gas-phase insertion TaH3Cp2 + SiHCl → TaH2(SiH2Cl)Cp2
functional: ωB97X-D3(BJ)
bond length r(Ta–H) (reactant 1, reacting bond): 1.77 Å
Mayer bond order of the first reactant's reacting tantalum–hydrogen bond: 0.92
net charge on the Ta atom in reactant 1 by Hirshfeld partitioning: 0.25 e

hydroxylated m-HfO2(-111) surface with terminal OH, bridging OH and H2O coverages of 2.3, 2.3 and 2.3 nm⁻², surface Hf atom (bonded to 6 O, and to O of the adsorbate; 2.0 Å below the adsorbate-free surface's top heavy atom) beside intact adsorbed EtOH, coverage 0.76 per nm²
functional: r2SCAN ΔSCF on r2SCAN+rVV10 geometries
remark: its lab check passed, but had no case like this; less sure for a transition metal in a compound
Hf 4f7/2 CLS relative to the substrate component: 0.26 eV
initial-state contribution to the Hf 4f7/2 core-level shift relative to the substrate peak: 0.14 eV
screening component of the substrate-referenced hafnium 4f7/2 binding-energy shift: 0.12 eV

heavily doped InSb (F-43m) with 1.56% substitution of In by C ([C] = 2.3×10²⁰ cm⁻³), periodic array of neutral dopants, at the undoped r2SCAN+rVV10 lattice, no spin-orbit coupling
functional: r2SCAN meta-GGA
remark: not checked against measurements; one dopant per cell can't show mixed charge states
number of delocalized host-band carriers per dopant atom: 0.00

stepped V(110) with a close-packed step and a single V adatom
functional: DFT (PBEsol)
remark: the same calculation in r2SCAN+rVV10 missed its lab check on metal adatoms; functionals disagree on its spin
adatom adsorption energy at the lower step edge, referenced to the isolated atom (negative if bound): -5.718 eV

alpha-GaN, defect pair of aluminum replacing gallium and a nitrogen monovacancy (Al_Ga–V_N), net spin 0 μB at charge +3 and 1 μB at charge +2
functional: r2SCAN + one-dimensional multiphonon theory with HSE06 coupling
remark: one charge is never the lowest (negative U); the pair isn't bound at some charges; from an extrapolated curve; other routes probably dominate; such values missed their lab check badly, and real capture can be far faster
electron capture cross section by direct multiphonon emission at 300 K for the defect in charge state +3: 2.2e-18 cm²

indium gallium oxide (amorphous, 3 In per 1 Ga), O atom (bonded to 3 In and 1 Ga; 3.12 Å from the defect) at interstitial H (charge +1; as a hydroxyl; nearest metals In at 2.5 Å, In at 2.7 Å, In at 2.9 Å, In at 3.0 Å and In at 3.1 Å)
functional: LAK on r2SCAN geometries
remark: such values missed their lab check; a learned potential made the glass
¹⁷O QCC (C_Q): 1.64 MHz

gaseous SbH2(OSiMe3), name: dihydrido(trimethylsiloxo)antimony
functional: ωB97M-V//ωB97X-D3(BJ)
remark: not checked against measurements
ionization energy without geometry relaxation: 9.54 eV
first adiabatic ionization energy (cation fragmented but still loosely held together): 8.29 eV
EA_ad: 0.31 eV
VDE of the anion: 2.11 eV

hydroxylated (101) face of α-cristobalite SiO2 with 4.9 OH nm⁻² present as single silanols, band of the O-H stretch of hydrogen-bonded OH bonded to Si (mixed with the O-H stretch of weakly hydrogen-bonded OH bonded to Hf and Si; the higher in wavenumber of 2 such; one mode per cell) at the reacting site after the step O-HfCl3* + glycol → O-HfCl2(OCH2CH2OH)* + HCl (earlier: HfCl4 binds at O-H and loses Cl as HCl), 1.6 nm² cell
functional: r2SCAN+rVV10
remark: such values missed their lab check in r2SCAN+rVV10; the product may have lower forms; rough for a hydrogen-bonded group
anharmonic vibrational frequency in the Morse approximation: 3449 cm⁻¹

O vacancy near the Al2O3/In-terminated InP(001) interface, 0.1 Å into the amorphous Al2O3 from interface 1, the upper cation-terminated (001) face of InP against Al2O3, at a site bonded to 1 Al + 2 In
functional: TASK
remark: one site in one model; one charge is only metastable; includes a wider rearrangement of the stack; not converged with the cell's size; the same calculation in HSE06 missed its lab check
Et − Ev (+1/0), InP: -0.10 eV

perovskite BaZrO3 with 4 Hf for Zr in 8 formula units, one quasi-random cell, stress-free, space group P2/m, pseudocubic axes a ≤ b ≤ c
functional: DFT-LDA
remark: not checked against measurements; its symmetry isn't settled
lattice parameter a: 4.130 Å
lattice constant b: 4.130 Å
cell length c: 4.148 Å
V per formula unit: 70.74 Å^3
mean interoctahedral B–X–B bond angle: 173.1 deg

A-type La2O3, interstitial tantalum diffusion, path: the lowest for long-range travel within one plane, charge +2
functional: r2SCAN meta-GGA
remark: a rival form or path lies close; not checked against measurements
ΔVm (> 0 if the migration barrier rises under compression): 16.0 Å^3

amorphous In-Ga-Zn oxide (In:Ga:Zn = 5:1:3), O atom (neighbours In at 2.12 Å (which has 6 O), In at 2.24 Å (6 O), In at 2.24 Å (6 O), Zn at 2.48 Å (5 O)), defect-free, quenched sample 6, 1 eV broadening, energy scale calibrated to ZnO's measured peak
functional: LAK with a full core hole on r2SCAN geometries
remark: not checked against measurements; a learned potential made the glass
O K-edge absorption cross section at the 1st of 4 peaks: 1.13 Mb
absolute height of the 2nd of 4 peaks in the oxygen K-edge absorption spectrum: 0.60 Mb
O K-edge XANES intensity at the top of peak 3 of 4 (as a cross section): 0.61 Mb
O K-edge XAS peak cross-section (peak 4 of 4): 0.38 Mb